First-principles data

Compound	Case	Method	Remark	Relative energy with respect to the ferroelectric Pca2_1 film [meV per formula unit]
HfO2, polar orthorhombic phase (Pca21)	in-plane lattice fixed to the polar phase's (111) plane at -2% biaxial strain, most stable orientation of this phase	DFT-PBEsol	not checked against measurements	0.0
Mg-doped tetragonal (P42/nmc) Hf0.5Zr0.5O2 with Mg on 3.12% of cation sites and compensating vacancies on 1.56% of O sites	coherent with the (001) plane of the polar phase at -2% biaxial strain, in its own most stable orientation, one SQS supercell (Zr16Hf15MgO63)	HSE06 on r2SCAN+rVV10 geometries	the same calculation in r2SCAN+rVV10 missed its lab check	27.8
antipolar orthorhombic (Pbca) ZrO2 with Ba on 3.12% of the cation sites and compensating vacancies on 1.56% of the O sites	clamped to the polar phase's (111) plane at +2% biaxial strain, in its own lowest orientation, one quasi-random Zr31BaO63 cell	DFT-PBEsol	not checked against measurements	-0.2
Y-doped monoclinic ZrO2 (P21/c) with Y on 6.25% of cation sites and charge-compensating vacancies on 1.56% of O sites	coherent with the (001) plane of the polar phase at +1% biaxial strain, in its own most stable orientation, one SQS supercell (Zr30Y2O63)	r2SCAN+rVV10	not checked against measurements	-23.7
polar orthorhombic HfO2 (space group 29) with a cation-site Si fraction of 6.25%	coherent with the (001) plane of the polar phase at -3% biaxial strain, in its own most stable orientation, one SQS supercell (Hf30Si2O64)	HSE06 on r2SCAN+rVV10 geometries	not checked against measurements	-27.9
antipolar orthorhombic (Pbca) ZrO2 with Sc on 6.25% of the cation sites and compensating vacancies on 1.56% of the O sites	clamped to the polar phase's (001) plane at +3% biaxial strain, in its own lowest orientation, one quasi-random Zr30Sc2O63 cell	DFT (LDA)	not checked against measurements	-28.4
antipolar orthorhombic (Pbca) Hf0.5Zr0.5O2 with La on 6.25% of the cation sites and compensating vacancies on 1.56% of the O sites	clamped to the polar phase's (111) plane at -1% biaxial strain, in its own lowest orientation, one quasi-random Hf15Zr15La2O63 cell	DFT-r2SCAN	not checked against measurements	-5.2
Ti-doped m-ZrO2 (P21/c), 6.25 cat% Ti	coherent with the (111) plane of the polar phase at 0% biaxial strain, in its own most stable orientation, one SQS supercell (Zr30Ti2O64)	HSE06 on r2SCAN+rVV10 geometries	not checked against measurements; the monoclinic phase is strongly distorted	-2.6
vacancy-compensated Y-doped Hf0.5Zr0.5O2 in the antipolar Pbca structure, 6.25% Y on cation sites, 1.56% V_O on O sites	coherent with the (001) plane of the polar phase at +2% biaxial strain, in its own most stable orientation, one SQS supercell (Hf15Zr15Y2O63)	r2SCAN+rVV10	not checked against measurements	-22.3
antipolar orthorhombic (Pbca) Hf0.5Zr0.5O2 with Ga on 6.25% of the cation sites and compensating vacancies on 1.56% of the O sites	clamped to the polar phase's (001) plane at -3% biaxial strain, in its own lowest orientation, one quasi-random Hf15Zr15Ga2O63 cell	DFT-PBEsol	not checked against measurements	-69.2
antipolar orthorhombic (Pbca) Hf0.5Zr0.5O2 with Ti on 6.25% of the cation sites	clamped to the polar phase's (111) plane at +2% biaxial strain, in its own lowest orientation, one quasi-random Hf15Zr15Ti2O64 cell	DFT-PBEsol	not checked against measurements	5.4
vacancy-compensated Ca-doped Hf0.5Zr0.5O2 in the antipolar Pbca structure, 3.12% Ca on cation sites, 1.56% V_O on O sites	coherent with the (111) plane of the polar phase at -2% biaxial strain, in its own most stable orientation, one SQS supercell (Zr16Hf15CaO63)	r2SCAN+rVV10	not checked against measurements	-22.0